Crystal, Space group, System, Functional, Remark, Result, measured
Ca3PClI2, P4/mmm, -, HSE06, -, computed band gap 2.20 eV, -
IrLaOSb, P4/nmm, "(100) facet, 6.3 Å thick layer", r2SCAN, -, density of states within about 0.2 eV of the Fermi level 0.512 states/eV per atom, -
S3Sc4Si, I4/mmm, "S-site P (site 1 of 2), substituted fraction x = 1/12", r2SCAN+SOC, doubtful: it includes the strain energy of another functional's geometry, substitution energy 0.85 eV, -
Mg2TiIr5B2 (magnesium titanium iridium boride), P4/mbm, "Ti-site Nb, substituted fraction x = 1/4", HSE06, doubtful, substitution energy 1.02 eV, -
intermetallic La2Au6Al, P-3m1, "neutral Au antisite on the La site, supercell size: 27 atoms, reference: pure elements", PBEsol, -, formation energy 3.28 eV, -
N2Nb3O, P4/mmm, -, rev-vdW-DF2, doubtful: it includes the strain energy of another functional's geometry, energy of mixing from NbO and NbN in the Pm-3m structure -82.30 meV/atom, -
intermetallic Y3Sc7, -, "(100) film, ~8 Å thick ({110} of the parent cubic lattice)", HSE06, -, computed band gap 0.00 eV, -
Pb2Sn2SeTe3, C2/m, "(100) surface, 7.3 Å film", HSE06, doubtful, work function 4.75 eV, -
Ca2SnTe3 (calcium tin telluride), Immm, -, PBEsol, -, lattice constant a 4.456 Å; lattice constant b 6.301 Å; lattice constant c 13.44 Å, -
TiSi2-type Al2Ru, -, "Ru-site Ca, substituted fraction x = 1/8", r2SCAN+D3(BJ), doubtful, net spin moment of the cell 0.222 μB; largest spin moment on one atom 0.026 μB, -
Ba2Au2SnAs, P-6m2, "neutral Ba vacancy, 24-atom cell, from the pure elements", HSE06, doubtful: it includes the strain energy of another functional's geometry, formation energy 3.97 eV, -
intermetallic YAgAl, P-6m2, -, r2SCAN, -, lattice constant a 4.608 Å; lattice constant c 7.058 Å, -
SrCu3Si2 (strontium copper silicide), P6_3/mmc, "Si-site Al, substituted fraction x = 1/12", PBEsol, -, density of states within about 0.4 eV of the Fermi level 0.361 states/eV per atom, -
CuO4S, P-42c, "O-site Cl, substituted fraction x = 1/16", PBEsol, -, substitution energy 0.72 eV, -
GeS2, I-42d, "S-site Bi, substituted fraction x = 1/20", LDA, doubtful, computed widest gap near the Fermi level 0.813 eV, "undoped GeS2 (amorphous, glass): optical gap = 3.2 eV (approximate)"
intermetallic K3NaAu2Bi2, Pm, "Au-site In, substituted fraction x = 1/8", HSE06, doubtful, computed widest gap near the Fermi level 0.316 eV, -
MoAs (molybdenum arsenide), P-6m2, "(11-20) facet, 8.3 Å thick layer", r2SCAN, -, work function 4.61 eV, -
intermetallic YRh2Ga2, -, "(100) film, approximately 8 Å thick, indexed in the ordered unit cell, with Zn on the outermost Ga sites", r2SCAN, -, computed band gap 0.00 eV, -
AsSe3Ti3, P6_3/m, "(0001) facet, 3.5 Å thick layer", HSE06, doubtful: this k-mesh is coarse for a metal, ionization energy 5.47 eV, -
Li2ZnSi (lithium zinc silicide), P6_3/mmc, "(0001) facet, 16.3 Å thick layer", PBEsol, -, surface energy 0.44 J/m2, -
intermetallic HfCoNiZn, F-43m, -, HSE06, -, density of states within about 0.4 eV of the Fermi level 0.539 states/eV per atom, -
AgCNO, R-3, -, r2SCAN+D3(BJ)-ATM+SOC, -, computed widest gap near the Fermi level 3.318 eV; computed gap between filled and empty levels 3.318 eV, -
AgHg2AlTe4, I-42m, -, BLYP, -, elastic constant C33 40.19 GPa; elastic constant C44 18.75 GPa; Poisson's ratio (Hill average) 0.303, -
intermetallic AuCu3Sn4, P-3m1, "(10-10) facet, 10.8 Å thick layer", PBEsol, -, surface energy 0.89 J/m2, -